Simulation summary

With r2SCAN molecular dynamics, we obtain for one impact of a neutral 25 eV H atom on (100) face of TiN with no adsorbed species (incident along the normal, aimed at a point 0.1 Å from the highest Ti atom, on a line that passes 0.10 Å from Ti 0.2 Å below the top and 0.10 Å from N 2.2 Å below the top, slab at 0 K, depths below the host's highest atom, negative above it) (remark: the pseudopotentials make the closest collision's repulsion too high; one trajectory, not a mean; leaves out the loss to the electrons, which may be larger) a distance from the projectile to its nearest atom (at 5.5 fs) of 1.82 Å and a distance from the projectile to its nearest atom (at 6.4 fs) of 2.47 Å.
Calculations on an Y–F defect pair (YHf–FO) in zircon-type HfSiO4 (charge +1, spin 1/2, about Cs symmetry, nucleus: Y with 7 O at 2.16 to 2.45 Å and 1 F at 2.30 Å, part of the defect, 2.45 Å from the atom with the most spin) with r2SCAN on HSE06 geometries (remark: the isotropic part lacks core polarization) yield an isotropic ⁸⁹Y hyperfine coupling a of 2.46 MHz and an axial ⁸⁹Y hyperfine coupling b (A∥ = a + 2b) of 0.12 MHz.
With B3LYP-D4/C-PCM with no outer waters, we obtain for aqueous [Ga(CH2N5)(CH3N5)(OH)2(H2O)] (trigonal bipyramidal, singlet, ligand bound by 2 ring N, protonated at ring N; ligand, in any protonation state: 5-aminotetrazolate) a shortest bond length from Ga to the ligand's ring N of 1.977 Å, a longest bond length from Ga to the ligand's ring N of 2.062 Å, a shortest bond length from Ga to hydroxide of 1.843 Å, a longest bond length from Ga to hydroxide of 1.850 Å and a bond length from Ga to water of 2.256 Å.
With PBE0-D3(BJ)//ωB97X-D3(BJ), we obtain for the formation of CH3SiHClSi(CH3)2CH3 from Si(CH3)4 and SiHCl via gas-phase insertion (remark: the same calculation in ωB97M-V missed its lab check on activation energies) an activation enthalpy at 298 K (from separated reactants, singlet path) of 44.8 kJ/mol.
With r2SCAN+rVV10, we obtain for the reaction N-H* + AlMe3 → N-AlMe2* + CH4 (first ligand exchange) on aminated monoclinic HfO2(001), with 3.8 bridging NH2 and 3.8 bridging OH per nm² (1.06 nm² cell) a highest occupied level of the slab (after the step, with any gaseous product gone, relative to vacuum) of -6.03 eV, a lowest unoccupied level of the slab (after the step, with any gaseous product gone, relative to vacuum) of -2.38 eV and a change in the cell's outward dipole (after the step, with any gaseous product gone, from the surface before the step) of -0.33 e Å.
With HSE06 ΔSCF on r2SCAN geometries, we obtain for a Ti–Mg defect pair (TiZr–MgZr) in monoclinic ZrO2 in No. 14 (charge -2, atom: O with 1 Ti at 1.80 Å, 1 Mg at 2.10 Å and 1 Zr at 2.17 Å, 1.8 Å from the defect) (remark: such values missed their lab check) a core-level O 1s binding-energy shift (relative to the same site in the perfect crystal) of -0.39 eV and a core-level O 1s binding-energy shift (relative to the mean over O's sites in the perfect crystal) of -0.64 eV.
Calculations on the aqueous cleavage of the B-O bond of BF2-OSi(OH)3 (a cluster model of borosilicate glass) by F⁻ with NH4⁺ (3 further explicit waters, etchant at 1 mol/L, its parts already together, associative path) with r2SCAN-D4/SMD//B3LYP-D4 (remark: this method missed its lab check) yield a Gibbs energy of the reactant complex relative to the separated reactants (25 °C) of 3.8 kJ/mol, a Gibbs energy of the intermediate relative to the separated reactants (adduct, 25 °C) of -56.0 kJ/mol, a Gibbs energy of the second transition state relative to the separated reactants (B-F forms, B-O breaks and H transfer, 25 °C) of 22.9 kJ/mol and a Gibbs energy of the product complex relative to the separated reactants (25 °C) of -68.0 kJ/mol.
Calculations on Re replacing Al (ReAl) in wurtzite AlN in No. 186 (net spin 0 μB at charge +4 and 1 μB at charge +3) with r2SCAN (remark: an unsure charge correction; one charge would lose its carrier to a band; this method missed its lab check) yield a transition level above valence band (+4/+3) of -0.32 eV and a transition level below conduction band (+4/+3) of 5.22 eV.
Calculations on SiH3(NMe2) adsorbed on fluorinated hexagonal La2O3(0001), with 15.0 F per nm² (coverage 0.83 per nm², intact) with RPBE-D3//r2SCAN+rVV10 (remark: not checked against measurements; one of several forms of this termination; the surface is metastable, as it has a lower form) yield an adsorption energy (negative if bound) of -0.86 eV.
With HSE06-D3(BJ)//r2SCAN+rVV10, we obtain for the ligand transfer F* + SOCl2 → Cl* + SOFCl, which hands Cl to a top Ga atom (originally bonded to 5 F) on 5-coordinated surface site of GaF3 (01-12) (2.01 nm² cell) (remark: not checked against measurements; the ligand ends on another atom) a reaction energy (from the most strongly bound state found to the separated products) of 1.19 eV.
With PW6B95-D3(BJ)//ωB97X-D3(BJ), we obtain for a ligand-exchange intermediate for WHF5(g) + BH3(g) → WH2F4(g) + BH2F(g) (singlet, with both the old and the new bonds) (remark: not checked against measurements) an enthalpy at 298 K relative to the separated reactants of -112.5 kJ/mol.
Calculations on the band of the bend of OH bonded to Si (mixed with the Si-O stretch of OH bonded to Si; motion of the slab's own bonds; the lower in wavenumber of 2 such; 2 modes per cell) at the reacting site before the step O-HfCl3* + glycol → O-HfCl2(OCH2CH2OH)* + HCl (earlier: HfCl4 binds at O-H and loses Cl as HCl) on (101) surface of α-cristobalite SiO2 with 4.9 Q³ silanols/nm² (1.6 nm² cell) with PBEsol (remark: not checked against measurements; less sure, as it couples to atoms that were held; rough, from few k-points) yield an infrared intensity (per cell, summed over both in-plane directions) of 380 km/mol.
Calculations on Rh on Si's site in 3C-SiC in F-43m (3C polytype, charge 0, spin 1/2, about C3v symmetry, nucleus: Rh with 4 C at 1.99 to 2.03 Å, part of the defect and with the most spin) with DD-PBE0 on HSE06 geometries yield a net spin on the atom (in its Voronoi cell) of 0.290 electrons.
With r2SCAN, we obtain for an O atom (neighbours In at 2.05 Å (which has 6 O), In at 2.05 Å (6 O), In at 2.11 Å (6 O)) in amorphous multicomponent oxide with In, Ga and Zn cations in a mole ratio of 3:1:1 (defect-free, quenched sample 7) (remark: not checked against measurements; a learned potential made the glass) an initial-state O 1s binding-energy shift (relative to its element's mean in the defect-free film) of -0.19 eV.
With ωB97M-V/SMD//B3LYP-D4, we obtain for the second transition state in the aqueous cleavage of the In-N bond of InCl2(H2O)-NHIn(OH)2(H2O) (a cluster model of InN) by H2O2 (keeping its O-O bond) (3 further explicit waters, etchant at 1 mol/L, a path on which the metal first binds the new group; at this point: In-N breaks and 2 H transfers) a In-N Wiberg bond order (bond to the leaving group) of 0.12, an intrinsic atomic orbital charge on the central In of 1.29 e and an intrinsic atomic orbital charge on the leaving N of -1.02 e.
Calculations on the reaction Ru(C2H5)Cp(CO)2* → Ru(C2H5)(CO)2* + (Cp)* on Ru(0001) precovered with 1.9 (Cp) per nm² (1.59 nm² cell) with RPBE//rev-vdW-DF2 (remark: DFT didn't follow the whole path) yield an energy of the transition state relative to the gas-phase reactant of 1.44 eV.
Calculations on the reaction Ni(EtCp)* → Ni* + (EtCp)* on Ni/Si-terminated NiSi(010) (axes b < a < c) with harmonic transition-state theory on r2SCAN+rVV10//rev-vdW-DF2 (remark: the same calculation in rev-vdW-DF2 missed its lab check on barriers) yield a log10 of the forward rate constant in s⁻¹ (200 °C) of 3.3, a log10 of the forward rate constant in s⁻¹ (300 °C) of 5.0, a log10 of the forward rate constant in s⁻¹ (400 °C) of 6.2 and a log10 of the backward rate constant in s⁻¹ (300 °C, per site at unit coverages) of 2.7.
Calculations on an ordered monolayer of the carboxylic acid C12H22O2 (R-COOH → RCOO* + ½ H2, R = undec-10-enyl) on bare (110)-oriented RuAl surface (3.99 molecules per nm², 1 per cell) with rev-vdW-DF2 (remark: this kind of calculation missed its lab check; r2SCAN+rVV10's magnetism here may be an artefact) yield a monolayer thickness (from the uncoated surface's top atom to the molecules', not counting H) of 12.7 Å.
With ωB97M-V//ωB97X-D3(BJ), we obtain for the formation of GeH2FSiF3 from SiF4 and GeH2 via gas-phase insertion (remark: this method missed its lab check on activation energies) an activation enthalpy at 298 K (from separated reactants, singlet path) of 41.2 kJ/mol.
Calculations on an O atom (bonded to 3 In at 2.05 to 2.12 Å) in amorphous In-Zn oxide (In:Zn = 2:1) (defect-free, quenched sample 3) with HSE06 on r2SCAN geometries (remark: such values missed their lab check; a learned potential made the glass) yield a quadrupole coupling C_Q of ¹⁷O of 4.23 MHz.
With r2SCAN ΔSCF on r2SCAN+rVV10 geometries, we obtain for an O atom (bonded to C) of intact adsorbed CO on bare a-Al2O3 surface (coverage 0.90 per nm²) (remark: one small patch, and a learned potential made the glass; less sure, as electrons probably drifted into a level that the hole pulls down) a core-level O 1s binding energy (from the vacuum level of the adsorbate-free surface, calibrated to one measured line) of 541.61 eV, a core-level O 1s binding-energy shift (relative to the substrate's own line) of 4.74 eV and a final-state (screening) part of the O 1s shift (relative to the substrate's own line) of 0.50 eV.
Calculations on CH adsorbed on Ir(111) with an O precoverage of 9.7 nm⁻² (1.03 nm² cell) with RPBE//rev-vdW-DF2 (remark: the same calculation in rev-vdW-DF2 missed its lab check on clean surfaces; the layer rearranges into a higher form than its reference, and a lower one may exist; the search may have missed a lower arrangement of the layer) yield a formation energy (against CH4(g) and H2(g)) of 1.95 eV and a change in adsorption energy from the clean surface (positive if weaker) of 1.13 eV.
With ωB97M-V//ωB97X-D3(BJ), we obtain for the formation of Ni(SiH2Cl)Cl3 from NiCl2 and SiH2Cl2 by gas-phase oxidative addition (remark: this method missed its lab check on transition metals' reaction enthalpies; a species has a lower, rearranged form; an atom bridges the metal and another atom in the product; a species is a high-lying quintet, not what would really form) a reaction enthalpy at 298 K of 344.7 kJ/mol, a Gibbs energy of reaction at 100 °C and 1 bar of 390.4 kJ/mol, a Gibbs energy of reaction at 200 °C and 1 bar of 403.4 kJ/mol, a Gibbs energy of reaction at 300 °C and 1 bar of 416.3 kJ/mol and a Gibbs energy of reaction at 400 °C and 1 bar of 429.2 kJ/mol.
With rev-vdW-DF2, we obtain for the surface reaction SiH4(ads) + Cl(ads) → SiH3(ads) + HCl(ads) on Mo(321) bearing 7.2 preadsorbed Cl per nm² (1.11 nm² cell) (remark: not checked against measurements; an adsorbed state may be short-lived; it may split as it lands) a reaction energy (each species adsorbed separately) of 0.55 eV.